Relaxed structures from a DFT study of trisilylamine adsorbed on Si(100)-(2×1), with one F on each dimer atom

They can include metastable forms and reference structures, such as a clean host or a free molecule. Learned potentials proposed many of the starting structures, and made any amorphous part.

A slab (F8H25NSi59), relaxed in r2SCAN+rVV10 with the first 32 atoms held:
93
Lattice="10.8715 0 0 0 10.8715 0 0 0 31" pbc="T T F"
H 0.805 0.805 5.004
H 6.24 0.804 5
H 1.912 1.912 5.004
H 7.35 1.914 5
H 3.523 3.523 5.004
H 8.957 3.522 5
H 4.63 4.63 5.004
H 10.068 4.632 5
H 0.804 6.24 5
H 6.241 6.241 5.004
H 7.348 7.348 5.004
H 1.914 7.35 5
H 3.522 8.957 5
H 8.959 8.959 5.004
H 4.632 10.068 5
H 10.066 10.066 5.004
Si 0 0 5.927
Si 5.436 0 5.927
Si 2.718 2.718 5.927
Si 8.154 2.718 5.927
Si 0 5.436 5.927
Si 5.436 5.436 5.927
Si 2.718 8.154 5.927
Si 8.154 8.154 5.927
Si 4.077 1.359 7.286
Si 9.513 1.359 7.286
Si 1.359 4.077 7.286
Si 6.795 4.077 7.286
Si 4.077 6.795 7.286
Si 9.513 6.795 7.286
Si 1.359 9.513 7.286
Si 6.795 9.513 7.286
Si 8.14 0.02 8.643
Si 5.457 2.7 8.643
Si 10.852 2.733 8.642
Si 8.173 5.415 8.644
Si 2.698 5.461 8.64
Si 0.021 8.135 8.645
Si 5.411 8.173 8.64
Si 2.736 10.851 8.645
Si 1.355 1.353 9.935
Si 4.079 4.087 9.924
Si 6.785 6.792 9.925
Si 9.519 9.517 9.936
Si 6.801 1.359 10.065
Si 9.514 4.072 10.066
Si 1.363 6.799 10.072
Si 4.071 9.506 10.071
Si 2.715 2.731 11.239
Si 8.142 8.157 11.24
Si 5.432 5.439 11.267
Si 0.011 10.863 11.283
Si 5.44 10.867 11.445
Si 8.161 2.712 11.465
Si 0.004 5.432 11.451
Si 2.716 8.153 11.481
Si 9.573 1.3 12.746
Si 4.025 1.422 12.683
Si 1.416 4.021 12.725
Si 6.745 4.13 12.726
Si 9.445 6.846 12.691
Si 6.849 9.456 12.722
Si 4.13 6.737 12.752
Si 1.311 9.56 12.774
Si 2.243 0.526 13.918
Si 0.512 2.218 13.942
Si 4.94 3.203 13.915
Si 3.229 4.911 13.934
Si 7.658 5.938 13.922
Si 5.947 7.651 13.935
Si 10.341 8.635 13.917
Si 8.649 10.364 13.94
F 2.769 0.224 15.402
F 0.141 2.638 15.443
F 5.319 2.794 15.417
F 8.065 5.555 15.424
F 5.59 8.047 15.447
F 10.643 8.121 15.409
F 8.228 10.736 15.44
F 2.857 5.237 15.462
H 2.536 7.993 15.497
H 0.178 10.672 16.137
Si 2.344 7.873 16.98
H 1.263 6.901 17.244
H 4.534 10.066 17.467
Si 0.432 10.186 17.536
H 3.623 7.402 17.561
N 1.976 9.42 17.677
H 10.21 9.251 17.878
H 3.016 0.888 18.305
Si 3.337 10.313 18.308
H 0.399 0.501 18.421
H 3.646 9.886 19.695

A slab (F8H25NSi59), relaxed in r2SCAN+rVV10 with the first 32 atoms held:
93
Lattice="10.8715 0 0 0 10.8715 0 0 0 31" pbc="T T F"
H 0.805 0.805 5.004
H 6.24 0.804 5
H 1.912 1.912 5.004
H 7.35 1.914 5
H 3.523 3.523 5.004
H 8.957 3.522 5
H 4.63 4.63 5.004
H 10.068 4.632 5
H 0.804 6.24 5
H 6.241 6.241 5.004
H 7.348 7.348 5.004
H 1.914 7.35 5
H 3.522 8.957 5
H 8.959 8.959 5.004
H 4.632 10.068 5
H 10.066 10.066 5.004
Si 0 0 5.927
Si 5.436 0 5.927
Si 2.718 2.718 5.927
Si 8.154 2.718 5.927
Si 0 5.436 5.927
Si 5.436 5.436 5.927
Si 2.718 8.154 5.927
Si 8.154 8.154 5.927
Si 4.077 1.359 7.286
Si 9.513 1.359 7.286
Si 1.359 4.077 7.286
Si 6.795 4.077 7.286
Si 4.077 6.795 7.286
Si 9.513 6.795 7.286
Si 1.359 9.513 7.286
Si 6.795 9.513 7.286
Si 8.136 0.021 8.645
Si 5.461 2.698 8.64
Si 10.85 2.736 8.645
Si 8.173 5.411 8.64
Si 2.7 5.457 8.643
Si 0.02 8.139 8.642
Si 5.415 8.172 8.644
Si 2.733 10.852 8.642
Si 1.353 1.355 9.935
Si 4.087 4.079 9.924
Si 6.793 6.785 9.926
Si 9.517 9.519 9.936
Si 6.799 1.363 10.072
Si 9.506 4.072 10.071
Si 1.359 6.801 10.066
Si 4.072 9.514 10.066
Si 2.731 2.714 11.239
Si 8.157 8.142 11.241
Si 10.863 0.01 11.283
Si 5.44 5.431 11.267
Si 10.867 5.44 11.445
Si 5.433 0.004 11.451
Si 8.153 2.717 11.481
Si 2.713 8.162 11.465
Si 4.021 1.416 12.725
Si 1.423 4.025 12.682
Si 4.13 6.745 12.726
Si 9.457 6.848 12.722
Si 6.847 9.445 12.691
Si 1.3 9.573 12.747
Si 9.561 1.311 12.773
Si 6.738 4.13 12.753
Si 2.219 0.512 13.942
Si 0.527 2.242 13.917
Si 4.91 3.23 13.933
Si 3.203 4.94 13.914
Si 7.652 5.947 13.936
Si 5.939 7.658 13.922
Si 10.364 8.648 13.94
Si 8.637 10.341 13.916
F 2.64 0.14 15.442
F 0.223 2.768 15.401
F 2.795 5.319 15.417
F 8.047 5.591 15.448
F 5.555 8.065 15.424
F 10.738 8.229 15.441
F 8.126 10.644 15.409
H 7.987 2.537 15.494
F 5.234 2.857 15.462
H 10.678 0.175 16.148
Si 7.868 2.344 16.977
H 6.898 1.26 17.24
Si 10.18 0.433 17.542
H 10.062 4.533 17.452
H 7.394 3.62 17.56
N 9.414 1.977 17.675
H 9.241 10.212 17.88
H 0.885 3.017 18.294
Si 10.311 3.34 18.297
H 0.487 0.399 18.437
H 9.887 3.656 19.684

A slab (F8H25NSi59), relaxed in r2SCAN+rVV10 with the first 32 atoms held:
93
Lattice="10.8715 0 0 0 10.8715 0 0 0 31" pbc="T T F"
H 0.805 0.805 5.004
H 6.24 0.804 5
H 1.912 1.912 5.004
H 7.35 1.914 5
H 3.523 3.523 5.004
H 8.957 3.522 5
H 4.63 4.63 5.004
H 10.068 4.632 5
H 0.804 6.24 5
H 6.241 6.241 5.004
H 7.348 7.348 5.004
H 1.914 7.35 5
H 3.522 8.957 5
H 8.959 8.959 5.004
H 4.632 10.068 5
H 10.066 10.066 5.004
Si 0 0 5.927
Si 5.436 0 5.927
Si 2.718 2.718 5.927
Si 8.154 2.718 5.927
Si 0 5.436 5.927
Si 5.436 5.436 5.927
Si 2.718 8.154 5.927
Si 8.154 8.154 5.927
Si 4.077 1.359 7.286
Si 9.513 1.359 7.286
Si 1.359 4.077 7.286
Si 6.795 4.077 7.286
Si 4.077 6.795 7.286
Si 9.513 6.795 7.286
Si 1.359 9.513 7.286
Si 6.795 9.513 7.286
Si 8.136 0.021 8.645
Si 5.461 2.698 8.64
Si 10.851 2.736 8.645
Si 8.173 5.411 8.64
Si 2.7 5.457 8.643
Si 0.02 8.139 8.642
Si 5.415 8.172 8.644
Si 2.733 10.852 8.642
Si 1.353 1.355 9.935
Si 4.087 4.08 9.924
Si 6.793 6.785 9.926
Si 9.517 9.519 9.936
Si 6.799 1.363 10.072
Si 9.506 4.072 10.071
Si 1.359 6.802 10.066
Si 4.072 9.514 10.066
Si 2.731 2.714 11.239
Si 8.157 8.142 11.241
Si 10.863 0.01 11.283
Si 5.44 5.431 11.267
Si 10.867 5.44 11.445
Si 5.433 0.004 11.451
Si 8.153 2.716 11.481
Si 2.713 8.162 11.465
Si 4.021 1.416 12.725
Si 1.423 4.026 12.682
Si 4.13 6.745 12.726
Si 9.457 6.848 12.722
Si 6.847 9.445 12.692
Si 1.301 9.573 12.747
Si 9.561 1.311 12.773
Si 6.738 4.13 12.753
Si 2.219 0.512 13.942
Si 0.527 2.243 13.917
Si 4.911 3.23 13.934
Si 3.203 4.94 13.914
Si 7.652 5.948 13.936
Si 5.939 7.658 13.923
Si 10.365 8.648 13.94
Si 8.637 10.341 13.916
F 2.639 0.14 15.443
F 0.223 2.768 15.401
F 2.794 5.319 15.417
F 8.047 5.592 15.448
F 5.555 8.065 15.424
F 10.738 8.228 15.441
F 8.126 10.645 15.41
H 7.987 2.536 15.495
F 5.235 2.857 15.462
H 10.677 0.175 16.143
Si 7.871 2.343 16.978
H 6.901 1.26 17.243
Si 10.183 0.431 17.538
H 10.07 4.531 17.451
H 7.399 3.62 17.562
N 9.419 1.976 17.673
H 9.245 10.211 17.878
H 0.889 3.013 18.295
Si 10.316 3.338 18.297
H 0.492 0.397 18.431
H 9.891 3.654 19.684

A slab (F8H25NSi59), relaxed in r2SCAN+rVV10 with the first 32 atoms held:
93
Lattice="10.8715 0 0 0 10.8715 0 0 0 31" pbc="T T F"
H 0.805 0.805 5.004
H 6.24 0.804 5
H 1.912 1.912 5.004
H 7.35 1.914 5
H 3.523 3.523 5.004
H 8.957 3.522 5
H 4.63 4.63 5.004
H 10.068 4.632 5
H 0.804 6.24 5
H 6.241 6.241 5.004
H 7.348 7.348 5.004
H 1.914 7.35 5
H 3.522 8.957 5
H 8.959 8.959 5.004
H 4.632 10.068 5
H 10.066 10.066 5.004
Si 0 0 5.927
Si 5.436 0 5.927
Si 2.718 2.718 5.927
Si 8.154 2.718 5.927
Si 0 5.436 5.927
Si 5.436 5.436 5.927
Si 2.718 8.154 5.927
Si 8.154 8.154 5.927
Si 4.077 1.359 7.286
Si 9.513 1.359 7.286
Si 1.359 4.077 7.286
Si 6.795 4.077 7.286
Si 4.077 6.795 7.286
Si 9.513 6.795 7.286
Si 1.359 9.513 7.286
Si 6.795 9.513 7.286
Si 8.136 0.021 8.643
Si 5.454 2.702 8.642
Si 10.852 2.734 8.643
Si 8.175 5.415 8.642
Si 2.699 5.458 8.643
Si 0.023 8.134 8.643
Si 5.413 8.175 8.643
Si 2.737 10.848 8.643
Si 1.356 1.351 9.93
Si 4.078 4.082 9.932
Si 6.793 6.793 9.923
Si 9.521 9.517 9.929
Si 6.794 1.362 10.064
Si 9.514 4.075 10.07
Si 1.364 6.8 10.072
Si 4.069 9.507 10.075
Si 2.711 2.72 11.245
Si 8.154 8.156 11.239
Si 5.431 5.45 11.261
Si 0.007 10.864 11.273
Si 5.43 0.007 11.45
Si 8.148 2.72 11.461
Si 0.009 5.434 11.457
Si 2.716 8.15 11.485
Si 9.565 1.306 12.728
Si 4.016 1.425 12.716
Si 1.429 4.024 12.725
Si 6.729 4.135 12.726
Si 9.454 6.847 12.705
Si 6.849 9.463 12.703
Si 4.128 6.73 12.751
Si 1.304 9.562 12.764
Si 2.217 0.521 13.927
Si 0.501 2.226 13.923
Si 4.917 3.231 13.933
Si 7.652 5.941 13.914
Si 5.952 7.656 13.905
Si 10.341 8.649 13.922
Si 8.644 10.37 13.921
Si 3.211 4.936 13.966
F 2.63 8.209 15.323
F 2.634 0.207 15.45
F 0.124 2.616 15.434
F 5.323 2.814 15.429
H 2.837 5.272 15.366
F 8.037 5.572 15.429
F 5.643 8.073 15.425
F 10.641 8.221 15.444
F 8.251 10.746 15.43
Si 2.39 8.264 16.927
H 5.337 10.604 16.909
H 4.611 6.057 17.223
H 1.45 9.364 17.189
H 1.861 6.929 17.275
N 3.86 8.532 17.749
Si 4.496 10.132 18.037
H 6.284 7.561 18.136
H 3.37 0.199 18.241
Si 4.858 7.166 18.18
H 5.334 10.072 19.259
H 4.533 6.687 19.546

A slab (F8H25NSi59), relaxed in r2SCAN+rVV10 with the first 32 atoms held:
93
Lattice="10.8715 0 0 0 10.8715 0 0 0 31" pbc="T T F"
H 0.805 0.805 5.004
H 6.24 0.804 5
H 1.912 1.912 5.004
H 7.35 1.914 5
H 3.523 3.523 5.004
H 8.957 3.522 5
H 4.63 4.63 5.004
H 10.068 4.632 5
H 0.804 6.24 5
H 6.241 6.241 5.004
H 7.348 7.348 5.004
H 1.914 7.35 5
H 3.522 8.957 5
H 8.959 8.959 5.004
H 4.632 10.068 5
H 10.066 10.066 5.004
Si 0 0 5.927
Si 5.436 0 5.927
Si 2.718 2.718 5.927
Si 8.154 2.718 5.927
Si 0 5.436 5.927
Si 5.436 5.436 5.927
Si 2.718 8.154 5.927
Si 8.154 8.154 5.927
Si 4.077 1.359 7.286
Si 9.513 1.359 7.286
Si 1.359 4.077 7.286
Si 6.795 4.077 7.286
Si 4.077 6.795 7.286
Si 9.513 6.795 7.286
Si 1.359 9.513 7.286
Si 6.795 9.513 7.286
Si 8.135 0.021 8.644
Si 5.456 2.699 8.645
Si 10.851 2.739 8.642
Si 8.174 5.412 8.64
Si 2.7 5.455 8.645
Si 0.018 8.136 8.643
Si 5.416 8.172 8.642
Si 2.74 10.851 8.64
Si 1.361 1.359 9.922
Si 4.08 4.079 9.935
Si 6.793 6.787 9.924
Si 9.513 9.516 9.934
Si 6.798 1.364 10.072
Si 9.508 4.073 10.072
Si 1.357 6.796 10.068
Si 4.078 9.513 10.068
Si 8.144 8.149 11.245
Si 0.002 0.014 11.254
Si 2.715 2.717 11.252
Si 5.443 5.433 11.267
Si 5.441 -0.001 11.458
Si 8.154 2.717 11.477
Si 10.865 5.439 11.457
Si 2.713 8.158 11.459
Si 9.571 1.299 12.737
Si 4.019 1.41 12.72
Si 1.405 4.021 12.719
Si 4.131 6.747 12.724
Si 9.45 6.856 12.722
Si 6.857 9.454 12.718
Si 1.298 9.575 12.724
Si 6.745 4.133 12.752
Si 2.216 0.504 13.928
Si 0.506 2.214 13.931
Si 4.911 3.229 13.91
Si 3.208 4.941 13.914
Si 7.649 5.954 13.938
Si 5.936 7.661 13.928
Si 10.354 8.669 13.924
Si 8.65 10.37 13.927
F 8.094 2.757 15.316
H 8.27 10.727 15.315
F 2.6 0.122 15.44
F 5.226 2.846 15.442
F 2.829 5.317 15.427
F 5.558 8.042 15.442
F 10.754 8.271 15.427
F 0.169 2.6 15.453
F 8.044 5.627 15.461
H 5.618 0.058 16.008
Si 7.958 2.742 16.929
H 10.119 0.489 17.278
H 6.885 3.687 17.277
Si 5.955 0.5 17.388
N 7.575 1.156 17.454
H 9.273 3.135 17.466
H 8.522 9.571 17.599
H 4.976 1.514 17.834
Si 8.865 0.094 17.967
H 5.915 10.193 18.285
H 9.068 0.166 19.434

A slab (F8H25NSi59), relaxed in r2SCAN+rVV10 with the first 32 atoms held:
93
Lattice="10.8715 0 0 0 10.8715 0 0 0 31" pbc="T T F"
H 0.805 0.805 5.004
H 6.24 0.804 5
H 1.912 1.912 5.004
H 7.35 1.914 5
H 3.523 3.523 5.004
H 8.957 3.522 5
H 4.63 4.63 5.004
H 10.068 4.632 5
H 0.804 6.24 5
H 6.241 6.241 5.004
H 7.348 7.348 5.004
H 1.914 7.35 5
H 3.522 8.957 5
H 8.959 8.959 5.004
H 4.632 10.068 5
H 10.066 10.066 5.004
Si 0 0 5.927
Si 5.436 0 5.927
Si 2.718 2.718 5.927
Si 8.154 2.718 5.927
Si 0 5.436 5.927
Si 5.436 5.436 5.927
Si 2.718 8.154 5.927
Si 8.154 8.154 5.927
Si 4.077 1.359 7.286
Si 9.513 1.359 7.286
Si 1.359 4.077 7.286
Si 6.795 4.077 7.286
Si 4.077 6.795 7.286
Si 9.513 6.795 7.286
Si 1.359 9.513 7.286
Si 6.795 9.513 7.286
Si 8.134 0.02 8.644
Si 5.452 2.701 8.644
Si 10.852 2.739 8.641
Si 8.179 5.416 8.64
Si 2.698 5.455 8.645
Si 0.02 8.133 8.645
Si 5.417 8.174 8.641
Si 2.738 10.849 8.64
Si 1.36 1.357 9.922
Si 4.074 4.077 9.938
Si 6.801 6.796 9.923
Si 9.511 9.51 9.934
Si 6.792 1.362 10.067
Si 9.521 4.084 10.07
Si 1.357 6.792 10.074
Si 4.073 9.508 10.067
Si 5.443 5.447 11.249
Si 0.003 0.001 11.251
Si 2.701 2.717 11.258
Si 8.154 8.148 11.263
Si 5.426 0.003 11.454
Si 8.152 2.73 11.45
Si 0.006 5.435 11.48
Si 2.719 8.148 11.465
Si 9.567 1.316 12.709
Si 4.013 1.415 12.722
Si 1.421 4.019 12.748
Si 6.743 4.144 12.723
Si 4.138 6.731 12.727
Si 9.457 6.849 12.745
Si 6.835 9.458 12.719
Si 1.306 9.57 12.726
Si 2.211 0.503 13.932
Si 0.495 2.21 13.932
Si 4.935 3.224 13.914
Si 3.237 4.926 13.931
Si 7.646 5.946 13.942
Si 5.932 7.654 13.933
Si 10.344 8.69 13.903
Si 8.638 10.391 13.901
H 2.936 5.265 15.344
F 0.144 5.461 15.341
F 2.593 0.12 15.444
F 0.081 2.545 15.45
F 5.335 2.822 15.416
F 5.547 8.04 15.446
F 10.681 8.396 15.446
F 8.269 10.767 15.417
F 8.002 5.563 15.46
H 2.608 7.931 15.822
Si 0.446 5.298 16.924
H 1.536 4.308 17.02
Si 2.525 7.454 17.232
H 3.559 6.409 17.425
H 10.062 4.854 17.554
N 0.951 6.792 17.584
H 9.296 7.466 17.92
H 2.771 8.595 18.144
H 0.082 9.231 18.122
Si 10.656 7.808 18.4
H 10.717 7.59 19.867
